Crystal; Space group; Functional; Elastic shear modulus [GPa]; Tensile modulus [GPa]
Ge(SeO3)2; P21/c; r2SCAN+D4; 30; 73